Calculated properties

substitutional Sb at the Nb site 0.7 Å below the Si-terminated NbSi2(10-12) surface, Sb relaxes off the site by rev-vdW-DF2 (remark: this method missed its lab check on pure metals; reference state: metastable, as a structure with a displaced host atom lies lower) -> energy change on moving the impurity to this site from an equivalent site 4.1 Å below the surface -3.52 eV
amorphous InGaZnO4 of low density (5.53 g/cm³), In atom (bonded to 5 O at 2.07 to 2.18 Å), defect-free, quenched sample 7 by LAK on r2SCAN geometries (remark: such values missed their lab check, which had only other elements; a learned potential made the glass) -> ¹¹⁵In nuclear quadrupole coupling constant (C_Q) 283 MHz
monoclinic ZrO2 [P21/c], As on O's site, charge 0, spin 1/2, on the O site with 3 Zr at a mean 2.09 Å, about C1 symmetry, nucleus: Zr with 6 O at 2.03 to 2.27 Å and 1 As at 2.83 Å, 2.83 Å from the atom with the most spin by HSE06 (remark: this charge is never the stable one; the isotropic part is numerically unsure by about 3 MHz; the isotropic part lacks core polarization) -> ⁹¹Zr hyperfine interaction tensor eigenvalue closest to zero -11.2 MHz, ⁹¹Zr principal hyperfine coupling constant of intermediate magnitude -11.9 MHz, ⁹¹Zr hyperfine interaction tensor eigenvalue of greatest magnitude -21.6 MHz
MnBr⁻ + CO⁺ ion-pair channel of gas-phase MnBr(CO) under electron impact by PBE0-D3(BJ)//ωB97X-D3(BJ) (remark: not checked against measurements) -> thermochemical threshold at 0 K 13.44 eV
OH-terminated m-HfO2(-111) (terminal OH: 2.3 nm⁻², bridging OH: 2.3 nm⁻²), Zr atom (in C6H18N3Zr; bonded to 3 N, and to 2 O of the surface) of the adsorbed product of the step O-H* + Zr(NMe2)4 → O-Zr(NMe2)3* + HNMe2, coverage 0.76 per nm² by r2SCAN ΔSCF on r2SCAN+rVV10 geometries (remark: its lab check passed, but had no case like this; its calibration, in a metal, may not carry over; the product may have lower forms; less sure for a transition metal in a compound) -> zirconium 3d5/2 ionisation energy referred to the adsorbate-free surface's vacuum level after calibration against a single measured line 185.75 eV
zinc-blende indium phosphide, O_P center, charge 0, spin 1/2, about Td symmetry by DD-PBE0 on HSE06 geometries -> total spin population on the In atoms 0.47 electrons, total spin population on the O atoms 0.09 electrons, total spin population on the P atoms 0.43 electrons
amorphous Ga2O3, Ga atom (with a share of the trapped electrons; neighbours O at 1.86, 1.92 and 1.96 Å; nearest metal Ga at 2.49 Å; 1.59 Å from the defect) at an O vacancy (charge 0; the missing O was bonded to 3 Ga; nearest metals Ga at 1.6 Å, Ga at 1.6 Å, Ga at 1.9 Å, Ga at 3.4 Å and Ga at 3.5 Å) by r²SCAN (remark: not checked against measurements; a learned potential made the glass; with the core hole its sign may differ) -> Ga 1s XPS binding energy shift (initial-state approximation) referenced to the mean of all Ga sites in the defect-free film 0.41 eV, Ga 1s binding energy shift in the initial-state approximation, relative to the same atom without the defect 0.14 eV
amorphous In-Ga-Zn oxide (In:Ga:Zn = 4:1:1), metal with the most spin at an O vacancy holding one H (charge 0; with one electron trapped on metals) by r²SCAN (remark: not checked against measurements; a learned potential made the glass; this method's Ga and In couplings were 30 to 70% too small in two measured radicals; the isotropic part lacks core polarization; such forms are almost never the stable ones; some sites may ionize in a larger cell; some sites aren't minima in HSE06) -> isotropic ¹¹⁵In hyperfine coupling (mean over 4 sites where that is In) 2824 MHz, minimum ¹¹⁵In a_iso across the 4 sites where that metal is indium 1502 MHz, Fermi-contact term of the ¹¹⁵In hyperfine interaction (highest value among 4 sites where that atom is In) 4590 MHz, scatter (1σ) of the isotropic ¹¹⁵In hyperfine coupling (over 4 sites where that is In) 1463 MHz
the gas-phase dissociative ionization e⁻ + SiF(NH2)2 → SiF(NH2)⁺ + NH2 + 2 e⁻ by PBE0-D3(BJ)//ωB97X-D3(BJ) (remark: not checked against measurements) -> thermochemical threshold at 0 K 11.76 eV
gas-phase reaction MnCl → Mn + Cl by a collision-limit estimate on CCSD(T)//PBE0-D3(BJ) (remark: not checked against measurements) -> log10 of the upper-bound first-order rate constant (s⁻¹) in the high-pressure limit at 200 °C -22.4, log10 of the upper-bound first-order rate constant (s⁻¹) in the high-pressure limit at 300 °C -16.0, log10 of the upper-bound first-order rate constant (s⁻¹) in the high-pressure limit at 400 °C -11.5
monoclinic Ni2TaTe3 [P21/m, monoclinic], r2SCAN structure, axes b < a < c by r2SCAN with spin–orbit coupling + Boltzmann transport with a constant relaxation time (remark: the same calculation in r2SCAN missed its lab check on Hall coefficients for a constant mean free path; without dispersion, so weakly bound layers or chains may lie too far apart; the mean Hall coefficient's sign depends on the scattering that is assumed; so anisotropic that a polycrystal's value can lie far from the mean; numerically unsure, as it hardly conducts in one direction) -> low-field ordinary Hall constant at 295 K, averaged over field directions (positive if hole-like) -5.10 ×10⁻¹⁰ m³/C
β-silicon nitride, Pt_i center, in its lowest form at each charge by r²SCAN (remark: not checked against measurements) -> lowest eigenvalue of the elastic dipole tensor in charge state 0 (positive for lattice expansion) 4.7 eV, intermediate eigenvalue of the elastic dipole tensor in charge state 0 (positive for lattice expansion) 4.7 eV, maximum eigenvalue of the elastic dipole tensor P_ij for q = 0 (positive = expansive) 8.4 eV